First-principles data

epsilon-Ti2N (P42/mnm), (110) surface; the study of a molecule's splitting in DFT (r²SCAN, on a path from the gas that only a learned potential relaxed) (remark: on (110)); barrier to splitting gaseous H2 in r2SCAN: 0.00 eV
Cd2Ni7B7 (001) (Imma); r2SCAN (remark: on the second side of (001), nearest to Cd); barrier to splitting gaseous H2 in r2SCAN: 1.46 eV; transition-state energy for splitting H2 in r2SCAN: 1.46 eV; energy of H2's fragments side by side in r2SCAN: 0.33 eV
Cu4Sc3Ge4 (121) (Immm); r2SCAN (remark: on (121), nearest to Cu); barrier to splitting gaseous H2 in r2SCAN: 0.31 eV; barrier to splitting adsorbed H2 in r2SCAN: 0.55 eV; transition-state energy for splitting H2 in r2SCAN: 0.31 eV; energy of H2's fragments side by side in r2SCAN: -0.08 eV
Ta4Si3As5 (P-42m), (001) surface; r2SCAN (remark: on (001), nearest to As and Ta); barrier to splitting gaseous H2 in r2SCAN: 0.93 eV; transition-state energy for splitting H2 in r2SCAN: 0.93 eV; energy of H2's fragments side by side in r2SCAN: 0.19 eV
AlThSi2 (0001) (P-3m1); r2SCAN; barrier to splitting gaseous H2 in r2SCAN: 0.92 eV; transition-state energy for splitting H2 in r2SCAN: 0.92 eV; energy of H2's fragments side by side in r2SCAN: 0.31 eV